Computed values

Within DFT-PBEsol, PrPtGa3 in I-4m2 is found to have a formation energy from the elements of -0.70 eV per atom.